rev-vdW-DF2 gives the band of the wag of CH2 bonded to two C (mixed with the wag of CH2 bonded to C and N; bend of OH bonded to Si; the higher in wavenumber of 2 such; one mode per cell) at the reacting site after the step O-H* + SiMe3(NC4H8) → O-SiMe2(NC4H8)* + CH4 on α-cristobalite SiO2(101) with 4.9 single silanols per nm² (1.6 nm² cell) (remark: such values missed their lab check in r2SCAN+rVV10; the product may have lower forms) a ν̃_harm of 1279 cm^-1.
rev-vdW-DF2 predicts that the band of the umbrella of CH3 bonded to C (one mode per cell) at the reacting site after the step N-H* + Si(nPr)(OMe)3 → N-Si(nPr)(OMe)2* + MeOH on (0001) surface of β-Si₃N₄ bearing 6.0 NH₂ and 6.0 NH per square nanometer (lateral cell size 1.5 nm²) (remark: such values missed their lab check in r2SCAN+rVV10; the product may have lower forms) has a ν̃_harm of 1354 cm^-1.
r²SCAN+rVV10 gives the band of the bend of OH bonded to two Hf (the highest in wavenumber of 6 such; one mode per cell) at the reacting site before the step O-H* + O-HfCl3* → (O)2HfCl2* + HCl (earlier: HfCl4 binds at O-H and loses Cl as HCl) on amorphous HfO₂ with a surface OH density of 6.7 nm⁻² (lateral cell size 1.2 nm²) (remark: such values missed their lab check in r2SCAN+rVV10; one small patch, and a learned potential made the glass) a ν̃_harm of 1320 cm^-1 and a harmonic wavenumber with deuterium substituted for hydrogen of 955 cm^-1.
r²SCAN+rVV10 predicts that the band of the in-plane vibration of H bonded to three Ru (the lower in wavenumber of 2 such; one mode per cell) at the reacting site after the step OMe* → H2C=O* + H* (earlier: OMe is adsorbed alone) on adsorbate-free Ru(0001) (lateral cell size 1.0 nm²) (remark: such values missed their lab check in r2SCAN+rVV10; the product may have lower forms) has a ν̃_harm of 764 cm^-1 and a harmonic wavenumber with deuterium substituted for hydrogen of 540 cm^-1.